First-principles data

Formula, System, Functional, Remark, Surface energy (mean of both faces) [J/m²], Energy relative to the bulk monoclinic (P21/c) phase [meV per cation], Energy of the crystal that it was cut from relative to the bulk monoclinic (P21/c) phase [meV per cation], Magnitude of the difference between its faces' vacuum levels [eV]
unsupported (001) nanosheet comprising 12 cationic layers of t-HfO2 (P42/nmc), "indexed on a 3.6 × 3.6 × 5.2 Å cell, bare", r²SCAN on r²SCAN+rVV10 geometries, not checked against measurements, 1.48, 343.8, 147.5, 0.00
a free-standing (211) film of 3 cation layers cut from antipolar orthorhombic (Pbca) Hf0.5Zr0.5O2, "indexed on a 10.0 × 5.2 × 5.1 Å cell, Hf and Zr in alternate planes, bare", PBEsol on r²SCAN+rVV10 geometries, not checked against measurements, 1.25, 626.1, 40.9, 0.01